DFT results

We ran r²SCAN on Ir in #225 (in uniaxial strain normal to (110), lateral lattice held) (remark: past the first instability in r2SCAN) and found that its minimum eigenvalue of the acoustic tensor at 12% tensile strain is 9.6 GPa.
We ran r²SCAN on MoSi2 in #139 (C11b structure, in shear on (013) along [100], other stresses relaxed) and found that its minimum acoustic wave modulus ρv_min² (17.5% shear strain) is 65.0 GPa.
We ran r²SCAN on C in #227 (in shear on (110) along [001], other stresses relaxed) and found that its minimum acoustic wave modulus ρv_min² (17.5% shear strain) is 239.0 GPa.
When Rh in #225 (in compression along [111], other stresses relaxed) is calculated with r²SCAN (remark: run without spin, though a magnetic state lies lower at the highest stress; past the first instability in r2SCAN), the lowest elastic wave modulus when strained 12% in compression is 28.2 GPa and the lowest elastic wave modulus when strained 14% in compression is -6.5 GPa.
We ran r²SCAN on TiN in #225 (in biaxial tension in (100), equal strains in the plane, free along its normal) and found that its effective elastic constant of the slowest sound wave at a biaxial strain of 4% is 144.0 GPa.
We ran r²SCAN on Ru in P63/mmc (under a constant hydrostatic pressure of 8 GPa, in tension along [2-1-10], other stresses relaxed, stress and strain counted from the hydrostatic state) and found that its minimum eigenvalue of the acoustic tensor at 10% tensile strain is 68.2 GPa.
We ran r²SCAN on RuAl in Pm-3m (in shear on (110) along [1-10], other stresses relaxed) and found that its minimum acoustic wave modulus ρv_min² (23.5% shear strain) is 17.0 GPa.
We ran r²SCAN on NiAl in #221 (in biaxial tension in (100), equal strains in the plane, free along its normal) (remark: past the first instability in r2SCAN) and found that its effective elastic constant of the slowest sound wave at a biaxial strain of 8% is 4.6 GPa, its effective elastic constant of the slowest sound wave at a biaxial strain of 12% is 1.4 GPa and its effective elastic constant of the slowest sound wave at a biaxial strain of 20% is 3.0 GPa.
We ran r²SCAN on CoSi2 in #225 (fluorite-type structure, in tension along [100], other stresses relaxed) (remark: run without spin, though a magnetic state lies lower at the highest stress) and found that its minimum eigenvalue of the acoustic tensor at 12.5% tensile strain is 16.2 GPa.
We ran r²SCAN on SiC in #186 (4H polytype, in uniaxial strain normal to (10-10), lateral lattice held) and found that its minimum eigenvalue of the acoustic tensor at 15% tensile strain is 96.9 GPa.
When GaAs in #216 (in tension along [110], other stresses relaxed) is calculated with r²SCAN, the minimum eigenvalue of the acoustic tensor at 20% tensile strain is 6.9 GPa.
When Cu in #225 (in uniaxial strain normal to (100), lateral lattice held) is calculated with r²SCAN, the minimum eigenvalue of the acoustic tensor at 12% tensile strain is 2.1 GPa and the minimum eigenvalue of the acoustic tensor at 15% tensile strain is -1.5 GPa.
When LiNbO3 in #161 (LiNbO3-type structure, in hydrostatic tension) is calculated with r²SCAN (remark: past the first instability in r2SCAN), the effective elastic constant of the slowest sound wave at a mean linear strain of 4.5% is -12.9 GPa.
When GaN in #186 (wurtzite structure, in shear on (10-10) along [0001], other stresses relaxed) is calculated with r²SCAN, the minimum acoustic wave modulus ρv_min² (21% shear strain) is 48.3 GPa and the minimum acoustic wave modulus ρv_min² (31.5% shear strain) is 4.9 GPa.
We ran r²SCAN on MgO in #225 (in tension along [111], other stresses relaxed) and found that its minimum eigenvalue of the acoustic tensor at 15% tensile strain is 9.9 GPa.
We ran r²SCAN on TaN in #187 (WC-type structure, under a constant hydrostatic pressure of 8 GPa, in tension along [0001], other stresses relaxed, stress and strain counted from the hydrostatic state) (remark: past the first instability in r2SCAN) and found that its minimum eigenvalue of the acoustic tensor at 17.5% tensile strain is 52.0 GPa and its minimum eigenvalue of the acoustic tensor at 27.5% tensile strain is -42.5 GPa.
When SiO2 in #152 (α-quartz structure, in tension along [2-1-10], other stresses relaxed) is calculated with r²SCAN, the minimum eigenvalue of the acoustic tensor at 22.5% tensile strain is 22.2 GPa, the minimum eigenvalue of the acoustic tensor at 30% tensile strain is 15.0 GPa and the minimum eigenvalue of the acoustic tensor at 32.5% tensile strain is 16.4 GPa.
When Mo in #229 (in tension along [111], other stresses relaxed) is calculated with r²SCAN, the minimum eigenvalue of the acoustic tensor at 15% tensile strain is 64.5 GPa and the minimum eigenvalue of the acoustic tensor at 20% tensile strain is 45.1 GPa.
We ran r²SCAN on BN in #216 (in shear on (111) along [1-10], other stresses relaxed) and found that its minimum acoustic wave modulus ρv_min² (28% shear strain) is 80.2 GPa.
When Al in #225 (in biaxial tension in (111), equal strains in the plane, free along its normal) is calculated with r²SCAN, the effective elastic constant of the slowest sound wave at a biaxial strain of 10% is 10.0 GPa.
We ran r²SCAN on Al2O3 in #167 (corundum-type structure, in tension along [0001], other stresses relaxed) and found that its minimum eigenvalue of the acoustic tensor at 10% tensile strain is 53.0 GPa and its minimum eigenvalue of the acoustic tensor at 12.5% tensile strain is 24.6 GPa.
When WSi2 in #139 (C11b structure, in biaxial tension in (001), equal strains in the plane, free along its normal) is calculated with r²SCAN (remark: past the first instability in r2SCAN), the effective elastic constant of the slowest sound wave at a biaxial strain of 14% is 54.1 GPa.
When W in #229 (under a constant hydrostatic pressure of 4 GPa, in shear on (112) along [-1-11], other stresses relaxed, stress and strain counted from the hydrostatic state) is calculated with r²SCAN, the minimum acoustic wave modulus ρv_min² (17.5% shear strain) is 4.8 GPa.
When GaP in F-43m (in tension along [100], other stresses relaxed) is calculated with r²SCAN, the minimum eigenvalue of the acoustic tensor at 30% tensile strain is 3.4 GPa.
We ran r²SCAN on Pt in #225 (in shear on (001) along [110], other stresses relaxed) (remark: a lower, probably false magnetic state was set aside; past the first instability in r2SCAN) and found that its minimum acoustic wave modulus ρv_min² (7% shear strain) is -12.6 GPa, its minimum acoustic wave modulus ρv_min² (10.5% shear strain) is -19.3 GPa and its minimum acoustic wave modulus ρv_min² (12.2% shear strain) is -21.6 GPa.
We ran r²SCAN on Ga2O3 in #12 (β-gallia-type structure, axes b < c < a, β = 104°, in tension along [10-1], other stresses relaxed) (remark: past the first instability in r2SCAN) and found that its minimum eigenvalue of the acoustic tensor at 10% tensile strain is -2.5 GPa.
When TiSi2 in Fddd (C54 structure, axes b < a < c, in shear on (001) along [100], other stresses relaxed) is calculated with r²SCAN, the minimum acoustic wave modulus ρv_min² (21% shear strain) is 37.2 GPa.
When RuSi in #221 (in tension along [110], other stresses relaxed) is calculated with r²SCAN (remark: past the first instability in r2SCAN), the minimum eigenvalue of the acoustic tensor at 7.5% tensile strain is 53.9 GPa, the minimum eigenvalue of the acoustic tensor at 12.5% tensile strain is 30.6 GPa and the minimum eigenvalue of the acoustic tensor at 20% tensile strain is 6.6 GPa.
We ran r²SCAN on ZrB2 in P6/mmm (AlB2-type structure, in shear on (0001) along [2-1-10], other stresses relaxed) (remark: past the first instability in r2SCAN) and found that its minimum acoustic wave modulus ρv_min² (24.5% shear strain) is 28.9 GPa.
We ran r²SCAN on CaF2 in #225 (fluorite-type structure, in tension along [110], other stresses relaxed) and found that its minimum eigenvalue of the acoustic tensor at 7.5% tensile strain is 20.3 GPa and its minimum eigenvalue of the acoustic tensor at 10% tensile strain is 14.0 GPa.